Computed values

1. gas-phase dissociative ionization e⁻ + SiH3(SiMe3) → SiH2(SiMe3) + H⁺ + 2 e⁻: B2GP-PLYP-D3(BJ)//ωB97X-D3(BJ) (remark: not checked against measurements) thermodynamic threshold energy at 0 K 17.24 eV
2. gas-phase dissociative electron attachment e⁻ + Me2O → OCH3⁻ + CH3, parent molecule: dimethyl ether: PBE0-D3(BJ)//ωB97X-D3(BJ) (remark: not checked against measurements) thermodynamic threshold energy at 0 K 1.98 eV
3. gas-phase DEA reaction GeOCl + e⁻ → GeCl⁻ + O: PBE0-D3(BJ)//ωB97X-D3(BJ) (remark: not checked against measurements) thermodynamic threshold energy at 0 K 2.65 eV
4. gas-phase DEA reaction ScCl$_3$(AsH$_3$) + e⁻ → ScCl$_2$(AsH$_3$)⁻ + Cl: PBE0-D3(BJ)//ωB97X-D3(BJ) (remark: not checked against measurements; a ground state's spin is unsure) thermodynamic threshold energy at 0 K 4.27 eV
5. gas-phase dissociative ionization e⁻ + AlMe2(SiMe3) → AlMe2⁺ + SiMe3 + 2 e⁻: r2SCAN-D4//ωB97X-D3(BJ) (remark: not checked against measurements) thermodynamic threshold energy at 0 K 8.96 eV
6. gas-phase DEA reaction CH$_2$Br$_2$ + e⁻ → CHBr$_2$⁻ + H: ωB97M-V//ωB97X-D3(BJ) (remark: not checked against measurements) thermodynamic threshold energy at 0 K 2.44 eV
7. gas-phase dissociative ionization e⁻ + iPrNH2 → (CH3)2CNH2⁺ + H + 2 e⁻, parent molecule: isopropylamine: PBE0-D3(BJ)//ωB97X-D3(BJ) thermodynamic threshold energy at 0 K 8.93 eV
8. gas-phase reaction e + SbS$_2$ → SbS + S⁺ + 2e: PBE0-D3(BJ)//ωB97X-D3(BJ) (remark: not checked against measurements) thermodynamic threshold energy at 0 K 12.97 eV
9. PbO⁺ formation from gas-phase PbOF (e⁻ + PbOF → PbO⁺ + F + 2e⁻): PBE0-D3(BJ)//ωB97X-D3(BJ) (remark: not checked against measurements) thermodynamic threshold energy at 0 K 11.86 eV
10. gas-phase dissociative electron attachment e⁻ + RhCp(CO)(py) → RhCp(py)⁻ (rearranged) + CO, py: pyridine: PBE0-D3(BJ)//ωB97X-D3(BJ) (remark: not checked against measurements) thermodynamic threshold energy at 0 K 0.96 eV
11. ion-pair production in the gas phase (e + MoF$_4$(NH$_2$) → MoF$_3$(NH$_2$)⁺ + F⁻ + e): PBE0-D3(BJ)//ωB97X-D3(BJ) (remark: not checked against measurements) thermodynamic threshold energy at 0 K 9.41 eV
12. formation of the CF$_3$⁺/C$_2$F$_3$⁻ ion pair in electron collisions with free C$_3$F$_6$ molecules, parent molecule: hexafluoropropene: ωB97M-V//ωB97X-D3(BJ) (remark: not checked against measurements) thermodynamic threshold energy at 0 K 11.27 eV
13. gas-phase dissociative electron attachment e⁻ + Zr(NH2)2(NMe2) → Zr(NH2)(NMe2) + NH2⁻: ωB97M-V//ωB97X-D3(BJ) (remark: not checked against measurements; a ground state's spin is unsure; spin-contaminated) thermodynamic threshold energy at 0 K 3.82 eV
14. gas-phase dissociative ionization e⁻ + Ta(NtBu)H2 → TaH2⁺ + NtBu + 2 e⁻: PBE0-D3(BJ)//ωB97X-D3(BJ) (remark: not checked against measurements) thermodynamic threshold energy at 0 K 13.69 eV
15. gas-phase dissociative electron attachment e⁻ + AlH3(PMe3) → AlH2(PMe3) + H⁻: B2GP-PLYP-D3(BJ)//ωB97X-D3(BJ) (remark: not checked against measurements) thermodynamic threshold energy at 0 K 3.03 eV
16. gas-phase dissociative electron attachment e⁻ + GaCl2(OSiMe3) → GaCl2 + OSiMe3⁻: B2GP-PLYP-D3(BJ)//ωB97X-D3(BJ) (remark: not checked against measurements) thermodynamic threshold energy at 0 K 1.62 eV